First-principles data

Formula	Symmetry	Case	Theory	Remark	Result	experiment
Cd2SeTe	R3m	(11-20) surface, 8.9 Å film	HSE06@PBE	-	ionisation energy 5.92 eV	-
trigonal HfSSe	P3m1, trigonal	two-dimensional (2D) nanosheet, 3 layers	PBE+D3(BJ)	-	cleaving energy 0.44 J m-2	-
TaMoSe4	Cm	sheet, 1 layer	DFT (LDA)	doubtful: it includes the strain energy of another functional's geometry	E_form -0.71 eV/atom	-
rhombohedral Ga2TeSe	R3m, rhombohedral	two-dimensional (2D) nanosheet, 3 layers	PBE+D3(BJ)	-	cleaving energy 0.34 J m-2	-
alpha-LiBi	-	(110) surface plane, 9.4 Å film	WC	doubtful: it includes the strain energy of another functional's geometry	surface energy σ 0.50 J m-2	-
orthorhombic GeSi2O6	C222, orthorhombic	-	DFT-PBE	-	CBM effective mass 0.54 m0	-
orthorhombic NiSi	Pnma, orthorhombic	(010) surface plane, 10.2 Å film	DFT-PBEsol	-	computed E_gap 0.00 eV	bulk NiSi (Pnma): band gap = 0 eV (metallic, no gap)
trigonal SnSi5C6	P3m1, trigonal	P(C) center (site 6 of 6), 1 in 24	SevenNet-0 (machine-learned potential)	-	ΔE_sub 0.92 eV	-
BN	-	two-dimensional (2D) nanosheet	DFT-PBEsol	-	ionisation energy 5.90 eV	-
Ge3N4	I-43d	C substituting for N, 1 in 16	HSEsol	-	computed maximum gap around the Fermi energy 2.320 eV; computed energy of the lowest unoccupied state relative to the highest occupied state 2.320 eV; net spin magnetic moment per cell 1 Bohr magnetons; highest spin moment of any atom 0.407 Bohr magnetons	-
orthorhombic Cs2Ga2Br3Cl3	Fmm2, orthorhombic	(110) surface plane, 15.0 Å film	DFT-HSE06	-	conduction band minimum below the vacuum level 4.24 eV	-
NaCl-type AgCl	-	(001) surface plane, 10.9 Å film	rSCAN	doubtful: it includes the strain energy of another functional's geometry	surface energy σ 0.19 J m-2	-